| Compound | Symmetry | System | Theory | Remark | ΔE$_{sub}$ [eV] |
|---|---|---|---|---|---|
| Ti$_2$Mo$_3$Si$_4$ | P2$_1$/c | Bi substituting for Si (next to 4 Mo, 1 Si and 4 Ti), 1 out of 16 | r2SCAN+SOC | doubtful: it includes the strain energy of another functional's geometry | 3.51 |
| MgSc2Zn | P4mm | Al substituting for Zn, 1 in 8 | r²SCAN | - | -0.08 |